Computed values

At the LDA level, a neutral Ba vacancy in BaZrO3 in Cmmm (under +0.8% of biaxial strain in the (110) plane, 30-atom cell, from the pure elements) (remark: doubtful: it includes the strain energy of another functional's geometry) shows a formation energy of 9.41 eV. According to GGA-PBE, a Va_As[0] center in Al₂AsIn₂P₃ in No. 1 (biaxially strained by +0.5% in the (001) plane (ordered-cell indices), supercell of 32 atoms, chemical potentials of the pure elements) (remark: doubtful: it includes the strain energy of another functional's geometry) has a formation energy of 3.07 eV. At the r²SCAN level, a Si_Nb[0] center in C₄NbSi₃ in No. 156 (32-site supercell, all Δμ = 0 relative to the elemental phases) shows a formation energy of -0.87 eV. According to GGA-PBEsol, a Va_O[0] center (site 3 of 3) in HfO₈Si₃ in No. 12 (24-site supercell, all Δμ = 0 relative to the elemental phases) (remark: doubtful) has a formation energy of 6.13 eV. At the r²SCAN level, a Va_Li[0] center in rock-salt HLi (54-atom supercell, Li-rich conditions) shows a formation energy of 3.51 eV. At the MACE-MPA-0 (machine-learned potential) level, a Sr_Ba[0] center in BaH₄Sr in No. 123 (24-site supercell, all Δμ = 0 relative to the elemental phases) shows a formation energy of -0.17 eV. At the GGA-PBEsol level, a Va_Se[0] center (site 2 of 3) in a sheet of Mo₃SSe₃Te₂ (27-site supercell, all Δμ = 0 relative to the elemental phases) shows a formation energy of 2.84 eV. According to PET-MAD-S 1.6 (machine-learned potential), a neutral N vacancy (site 3 of 3) in HfZrTiN3 in Imm2 (30-atom cell, from the pure elements) has a formation energy of 3.11 eV.